First-principles data

HSE06 hybrid DFT run on VWTa2Te8 [#156], ε_biax = +0.8% in the (0001) plane finished: calculated energy band gap = 0.0 eV
GW (G0W0 from PBEsol) run on VSc2AsO8 [#38] finished: calculated energy band gap = 5.6 eV
DFT-LDA run on MgIr2N6 [Cmmm] finished: calculated energy band gap = 0.0 eV
HSE06 hybrid DFT run on Hg2GeS4 [I-42m] finished: calculated energy band gap = 2.1 eV
DFT (PBEsol) run on PdCo2SiO4 [#42] finished: calculated energy band gap = 0.0 eV
optB88-vdW run on Au4In3Sn3Sb2 [R3m], +1% biaxial strain in the (0001) plane finished: calculated energy band gap = 0.0 eV
HSE06 hybrid DFT run on Cu4AgCo3 [#8], shear strain of +3.38% between the [100] and [010] directions finished: calculated energy band gap = 0.0 eV
EV93 run on Zn2Mg3S4Se [R3m] finished: calculated energy band gap = 2.8 eV
HSE06 hybrid DFT run on HfFe2 [Fd-3m] finished: calculated energy band gap = 0.0 eV
HISS run on C18H10Cl2 [#2], at a pressure of 1 GPa finished: calculated energy band gap = 1.8 eV
PBEsol+DMFT run on CrRh3 [Pm-3m], +2% biaxial strain in the (001) plane finished: calculated energy band gap = 0.0 eV
HSE06 hybrid DFT run on GeSn3S7Te [#156], with the lattice vectors of HfSn3S7Te finished: calculated energy band gap = 0.0 eV
HSE06+D3(BJ) run on Si2C3 [#74], ε_biax = +1.6% in the (010) plane finished: calculated energy band gap = 0.0 eV
DFT-LDA run on Mn4TiSc [#216], up-up-down-down antiferromagnetic order finished: calculated energy band gap = 0.0 eV
LAK run on zircon-type VLuO4 finished: calculated energy band gap = 3.5 eV [expt.: band gap 3.8 eV (single crystal)]
HSE12 run on SnInO3 [#162] finished: calculated energy band gap = 2.6 eV
sX-LDA run on GeTiO3 [P4mm], on the lattice of GeZrO3 finished: calculated energy band gap = 2.6 eV
M08-HX run on Al2In3B3P8 [#16], (010) biaxial strain, ε_∥ = +2%, ε_⊥ = 0 finished: calculated energy band gap = 3.2 eV
HSE06 hybrid DFT run on AgAuCdSiS4 [I-4] finished: calculated energy band gap = 1.7 eV
HSE06+D3 run on C14H8Fe2N6O4S4 [P-1], at 2 GPa finished: calculated energy band gap = 2.9 eV
HSE06 hybrid DFT run on VPbO3 [#11], ferromagnetically ordered finished: calculated energy band gap = 2.9 eV
MS2 run on Sn2NbS2Se4 [#156], ε_biax = +1.2% in the (0001) plane finished: calculated energy band gap = 0.0 eV
PBEsol+D3(BJ) run on BiCu3Se4 [#215] finished: calculated energy band gap = 0.0 eV
MS1 run on Cu4Zn5 [I4/mmm] finished: calculated energy band gap = 0.0 eV